Computed values

[HISS+SOC] La3AuS6 (P-1), (110) surface, 14.2 Å film (remark: doubtful: the cells may differ in a second way, such as a distortion that only some of them made, so their differences needn't come from the stated change): ionization potential (IP) = 6.42 eV
[PET-OMat-S (machine-learned potential)] Co2V3Zr (No. 42): highest Gamma-point phonon wavenumber of the calculated cell = 301.2 1/cm
[r2SCAN+rVV10] BaScSn (P4/nmm), (100) surface, 9.9 Å film: γ_surf = 0.91 J/m^2
[GGA-PBEsol] Sn3Cu2AuNi6 (No. 139), neutral interstitial H (H_i), supercell of 24 atoms: near-Fermi-level density of states (DOS, window half-width ≈ 0.4 eV) = 0.523 states/eV per atom
[GGA-PBEsol] BaSrSnBiO6 (F-43m): near-Fermi-level density of states (DOS, window half-width ≈ 0.4 eV) = 0.105 states/eV per atom, highest Gamma-point phonon wavenumber of the calculated cell = 672.4 1/cm
[GGA-PBEsol] B7N4P3 (Imm2): incompressibility = 252 GPa
[r2SCAN+D3(BJ)] Al3PdSc3Si2(10-10) (No. 189), thickness t = 5.7 Å: WF = 3.52 eV
[GGA-PBEsol] Pt2Ta(001) (No. 139), thickness t = 12.6 Å: γ_surf = 2.55 J/m^2
[rVV10] ZnSnTe2 (No. 186): incompressibility = 24 GPa
[r2SCAN+D3(BJ)-ATM] Al2RhNb(110) (No. 123), thickness t = 4.1 Å: computed VBM–CBM gap = 0.00 eV
[vdW-DF2] Pd6FeW (No. 123), neutral vacant W site (Va_W), supercell size: 32 atoms, reference: pure elements (remark: doubtful: it includes the strain energy of another functional's geometry): formation energy = -1.49 eV
[r²SCAN] Ni7Fe (No. 123), neutral vacant Fe site (Va_Fe), supercell of 32 atoms: near-Fermi-level density of states (DOS, window half-width ≈ 0.4 eV) = 0.987 states/eV per atom, spin polarization P close to the Fermi level = -71.00 %, net spin magnetisation per cell = 29.12 μB, maximum spin magnetic moment on a single atom = 3.180 μB
[mBEEF] Ga2S3 (No. 36) (remark: doubtful: it includes the strain energy of another functional's geometry): ΔHf = -0.66 eV/atom; vs experimental value: Ga2S3 (Cc): formation enthalpy -516.3 kJ/mol (298 K)
[GGA-PBEsol] NbZrHfN3 (No. 187), Ti substitutional on Hf (Ti_Hf), 1 in every 8 substituted: near-Fermi-level density of states (DOS, window half-width ≈ 0.4 eV) = 0.265 states/eV per atom
[r²SCAN] SrBaSi(100) (No. 62), thickness t = 12.6 Å: computed Eg (direct) = 0.288 eV
[rVV10] Pd4SeS7 (P3m1): ΔHf = -0.30 eV/atom
[MS-B86bl] Ga2AuPt2(100) (No. 127), thickness t = 11.1 Å: near-Fermi-level density of states (DOS, window half-width ≈ 0.2 eV) = 0.291 states/eV per atom
[N12] Sc2CS(11-20) (No. 194), thickness t = 5.1 Å: EA = 3.29 eV
[LDA] Pb2OF2 (P42/nmc), (100) surface, 12.3 Å film: EA = 3.58 eV
[r²SCAN] Ni5Pt2Fe (No. 65), neutral vacant Ni site (Va_Ni) (site 2 of 3), supercell of 32 atoms: near-Fermi-level density of states (DOS, window half-width ≈ 0.4 eV) = 0.901 states/eV per atom, spin polarization P close to the Fermi level = -65.13 %, net spin magnetisation per cell = 30.96 μB, maximum spin magnetic moment on a single atom = 3.349 μB
[r²SCAN] Pd4Pt4Mg (No. 139): ΔHf = -0.28 eV/atom
[HSE06] Sr2RaS3 (No. 164), neutral vacant S site (Va_S) (next to 6 Sr), supercell size: 24 atoms, reference: pure elements (remark: doubtful: it includes the strain energy of another functional's geometry): formation energy = 4.98 eV
[HSE06] SrB2C2(101) (No. 140), thickness t = 8.9 Å: γ_surf = 1.27 J/m^2
[MACE-MPA-0+D3(BJ) (machine-learned potential)] Zn4HgTe5 (No. 44): ΔHf = -0.32 eV/atom